When monoclinic Al15Si8SbSe8 (C2) (temperature: 300, carriers: holes, doping: 19) is calculated with r²SCAN, the ratio of the maximum p-type power factor along the best axis to the worst-axis power factor at the same carrier concentration (AMSET, 300 K) is 2.6, the peak p-type ZT at 300 K with an assumed lattice thermal conductivity is 0.26, the hole deformation potential Ξh is 1.4 eV, the ε∞ used in AMSET is 9.8 and the AMSET input static dielectric constant ε0 is 13.1.

We ran r²SCAN on trigonal ordered AgGa0.5Al0.5O2 (P-3m1) (temperature: 300, carriers: holes, doping: 19) and found that its ratio of the maximum p-type power factor along the best axis to the worst-axis power factor at the same carrier concentration (AMSET, 300 K) is 2.1, its peak p-type ZT at 300 K with an assumed lattice thermal conductivity is 1.04, its hole deformation potential Ξh is 3.7 eV, its ε∞ used in AMSET is 5.4, its AMSET input static dielectric constant ε0 is 10.3 and its effective polar optical phonon energy ħω_po is 60 meV.